With RPBE//r²SCAN+rVV10, we obtain for the reaction H* + H* → H2(g) (recombinative desorption) at the two atoms of one dimer (Si-H and Si-H) on H-terminated Si0.5Ge0.5(001)-(2×1) at the in-plane lattice parameter of Si (−2.0% strain) (surface supercell of 2.36 nm²) (remark: r2SCAN+rVV10 missed its lab check on barriers; one random arrangement of the alloy) an activation energy E_a of 2.49 eV and a backward barrier from the adsorbed products of 0.74 eV.

With r²SCAN+rVV10, we obtain for the etch step (*Si)(*SiH)2SiF + F2(g) → (*Si)(*SiH)SiF2 + *SiHF (F2 breaking the Si-Si chain bond) on Si(110):H (1 H per top Si) (in-plane cell area of 1.25 nm²) (remark: this method missed its lab check on barriers; a lower path may exist; for an etchant aimed at that atom, though a free one may go elsewhere; no saddle was found) an energy barrier measured from the path's initial state of 0.00 eV.

Calculations on the reaction N-H* + HfCl4 → N-HfCl3* + HCl on α-cristobalite SiO2(101) slab terminated with NH2 at 4.9 groups/nm² (supercell area of 1.63 nm²) with HSE06-D3(BJ)//r²SCAN+rVV10 (remark: r2SCAN+rVV10 missed its lab check on barriers; the slab has a lower form; the surface is metastable, as it has a lower form) yield a reaction barrier from the adsorbed state of 1.20 eV and a transition-state level, with the zero of energy at the separated reactants of -0.61 eV.